reaction NiOF(g) → NiF(g) + O(g) / CCSD(T)//ωB97X-D3(BJ) (remark: not checked against measurements; some of this molecule's thresholds have a large triples correction) / bond dissociation energy D_0 4.16 eV
the gas-phase dissociation InBr3(NCMe) → InBr3 + MeCN, NCMe: acetonitrile / r2SCAN-D4//ωB97X-D3(BJ) (remark: not checked against measurements) / bond dissociation energy D_0 0.86 eV
gas-phase dissociation Hdmae → CH2NMe2 + CH2OH, parent molecule: 2-dimethylaminoethanol / ωB97M-V//ωB97X-D3(BJ) (remark: not checked against measurements) / bond dissociation energy D_0 3.34 eV
gas-phase dissociation Nb(OMe)3 → Nb(OMe)2 + OCH3 / r2SCAN-D4//ωB97X-D3(BJ) (remark: not checked against measurements) / bond dissociation energy D_0 3.76 eV
reaction Cu(NH2)(g) → Cu(g) + NH2(g) / ωB97M-V//ωB97X-D3(BJ) (remark: not checked against measurements) / bond dissociation energy D_0 2.57 eV
gas-phase dissociation SiEt3Cl → SiEt3 + Cl / r2SCAN-D4//ωB97X-D3(BJ) (remark: not checked against measurements) / bond dissociation energy D_0 4.97 eV
the gas-phase dissociation AlMe(CF3) → Al(CF3) + CH3 / ωB97M-V//ωB97X-D3(BJ) (remark: not checked against measurements) / bond dissociation energy D_0 1.71 eV
reaction LaH2(OH)(g) → LaH(OH)(g) + H(g) / CCSD(T)//ωB97X-D3(BJ) (remark: not checked against measurements) / bond dissociation energy D_0 2.85 eV
dissociation of gaseous C2F3 into CF2 and CF, parent molecule: trifluorovinyl radical / PBE0-D3(BJ)//ωB97X-D3(BJ) (remark: not checked against measurements) / bond dissociation energy D_0 3.17 eV
the gas-phase dissociation GaCl3(PMe3) → GaCl3 + PMe3 / B2GP-PLYP-D3(BJ)//ωB97X-D3(BJ) (remark: not checked against measurements) / bond dissociation energy D_0 1.67 eV
reaction FeI2(CO)3(g) → FeI(CO)3(g) + I(g) / PBE0-D3(BJ)//ωB97X-D3(BJ) (remark: not checked against measurements; a ground state's spin is unsure) / bond dissociation energy D_0 1.59 eV
reaction W(NO)(g) → W(g) + NO(g) / CCSD(T)//ωB97X-D3(BJ) (remark: not checked against measurements; some of this molecule's thresholds have a large triples correction; a ground state's spin is unsure) / bond dissociation energy D_0 2.91 eV